{"formula": "Zr2InC MAX phase", "sg": "P63/mmc", "case": "(10-10) surface, 11.5 Å film", "xc": "DFT (PBEsol)", "average nearest-neighbor distance [Å]": 2.453, "slab thickness between the outermost nuclei [Å]": 10.22, "minimum atomic pair distance r_min [Å]": 2.181}
{"formula": "MoTaTe4", "sg": "P-6m2", "case": "neutral Mo-on-Ta antisite, 24-atom cell, from the pure elements", "xc": "SCAN", "remark": "doubtful: it includes the strain energy of another functional's geometry", "E_f [eV]": 0.02}
{"formula": "ordered Sn0.125Si0.875", "sg": "Pm, no. 6", "case": "neutral Sn vacancy, -1% biaxial epitaxial strain on (001), i.e. {10-10} of the hexagonal parent, 32-atom simulation cell", "xc": "DFT (PBEsol)", "mean outward displacement of first-shell atoms from the defect site [Å]": -0.485, "maximum host-atom displacement Δr_max [Å]": 0.687}
{"formula": "TaPbPCl", "sg": "P3m1", "case": "sheet, 2 layers", "xc": "rSCAN", "DOS near EF (about ±0.2 eV) [states/eV per atom]": 0.331}
{"formula": "Ni2AuSn", "sg": "Fm-3m", "case": "(110) surface, 6.5 Å film", "xc": "DFT (PBE)", "work function Φ [eV]": 4.86}
{"formula": "zirconium monosilicide (ZrSi)", "case": "(010) surface slab, with a thickness of about 10 Å", "xc": "DFT (PBE)", "work function Φ [eV]": 3.51}
{"formula": "(010) InGa2N3 surface", "sg": "Imm2, no. 44", "case": "15.0 Å thick layer", "xc": "DFT (PBE)", "ionisation energy [eV]": 5.81}
{"formula": "tetragonal WSi2", "sg": "I4/mmm", "case": "(001) surface, 3.9 Å film", "xc": "DFT (PBEsol)", "remark": "doubtful: it includes the strain energy of another functional's geometry", "E_surf [J/m2]": 2.69}
{"formula": "In2GaAsSb2", "sg": "P3m1, no. 156", "xc": "DFT (PBE)", "length of lattice vector a [Å]": 4.491, "c lattice constant [Å]": 11.00}
{"formula": "(100) CoCuSi2 surface", "sg": "Pmn21, no. 31", "case": "12.0 Å thick layer", "xc": "DFT-LDA", "DOS near EF (about ±0.2 eV) [states/eV per atom]": 0.470}
{"formula": "CaV2As2", "sg": "P-3m1, no. 164", "xc": "PET-OMat-S (machine-learned potential)", "K0 [GPa]": 77}
{"formula": "Pb4CdSnTe6", "sg": "P-3m1, no. 164", "case": "In at the Pb position (site 2 of 2), 1 out of 12", "xc": "r2SCAN meta-GGA", "remark": "doubtful: it includes the strain energy of another functional's geometry", "substitution energy [eV]": 0.44}
{"formula": "GeSi2", "sg": "Cm, no. 8", "case": "neutral Ge on the Si site (site 2 of 8), 24 atoms/cell", "xc": "PBE0", "theoretical max. energy gap near EF [eV]": 1.800, "theoretical HOMO-LUMO energy gap ΔEHL [eV]": 1.800}
{"formula": "monoclinic InSe", "sg": "C2/m", "case": "sheet, 3 layers", "xc": "PBE+D3(BJ)", "ionisation energy [eV]": 5.46}
{"formula": "In3AlGa2Se4Te2", "case": "sheet", "xc": "DFT (PBEsol)", "average electron effective mass [mₑ]": 0.18}
{"formula": "(110) Sc2InGaN4 surface", "sg": "P4/mmm, no. 123", "case": "9.0 Å thick layer", "xc": "DFT (PBEsol)", "average nearest-neighbor distance [Å]": 2.141, "slab thickness between the outermost nuclei [Å]": 6.948, "minimum atomic pair distance r_min [Å]": 2.063}
{"formula": "α-gallium", "case": "Hg substitutional, 1 out of 32", "xc": "MACE-MPA-0 (machine-learned potential)", "substitution energy [eV]": 0.29}
{"formula": "CsAl3", "sg": "F222, no. 22", "case": "Cd at the Al position (4-fold site), 1 out of 18", "xc": "DFT-LDA", "remark": "doubtful: it includes the strain energy of another functional's geometry", "substitution energy [eV]": 0.05}
{"formula": "PbSnSSe", "sg": "R3m", "case": "(11-20) surface, 8.5 Å film", "xc": "DFT (PBE)", "E_surf [J/m2]": 0.18}
{"formula": "SnSSe", "sg": "P-3m1, no. 164", "case": "free-standing 2D crystal, 1 monolayer", "xc": "HSE06@PBE", "remark": "doubtful", "ionisation energy [eV]": 6.77}
{"formula": "(001) rock-salt magnesium sulfide surface", "case": "7.8 Å thick layer", "xc": "PET-OMat-S (machine-learned potential)", "E_surf [J/m2]": 0.40}
{"formula": "ordered In0.5Ga0.5Se", "sg": "P3m1, no. 156", "case": "free-standing 2D crystal, 4L", "xc": "HSE06@PBE", "theoretical direct band gap [eV]": 1.283}
{"formula": "(100) Ca3H2I4 surface", "sg": "I4/mmm, no. 139", "case": "17.9 Å thick layer", "xc": "r2SCAN meta-GGA", "EA [eV]": 3.37}
{"formula": "ordered CaI0.25Br1.75", "sg": "Cm, no. 8", "xc": "DFT (PBEsol)", "average electron effective mass [mₑ]": 0.72}